We ran r²SCAN on RhCu5Au4 (P4/mmm) and found that its net magnetic moment μ is 0.00 μB per atom.

When Rb4CoO4 (P-1) is calculated with r²SCAN+U, the net magnetic moment μ is 0.00 μB per atom.

When BaSrMgSn (F-43m) is calculated with HSE, the calculated bandgap is 0.00 eV.

When C34H26Co2N8O10 (P-1) is calculated with r²SCAN+rVV10, the average Bader volume of Co is 11.5 Å3, the average Bader volume of C is 10.2 Å3, the average Bader volume of O is 17.1 Å3, the average Bader volume of N is 13.2 Å3 and the average Bader volume of H is 5.2 Å3.

When Sc6CrSb2 (P-62m) is calculated with r²SCAN, the ε1 at 633 nm is 4.7 and the imaginary relative permittivity (2nk) at 633 nm is 14.

We ran r²SCAN on LaV2Ge2 (I4/mmm) and found that its ΔHf is -0.57 eV atom⁻¹.

When Na2WF7 (C2/c) is calculated with HSE, the calculated minimum direct band gap is 2.06 eV.

We ran r²SCAN+rVV10 on tellurium(IV) chloride (TeCl4) (C2/c) and found that its energy above the convex hull is 0.0 meV per atom, its cohesive energy is 2.35 eV atom⁻¹, its crystal density is 3.07 g/cm^3 and its heat of formation with spin-orbit effects included is -0.793 eV atom⁻¹. Measurements on TeCl4 (C2/c) find a cohesive energy of 2.11 eV per atom (heats of formation), a density of 3 g/cm³ (298 K) and a formation enthalpy of -77.4 kcal/mol (298 K).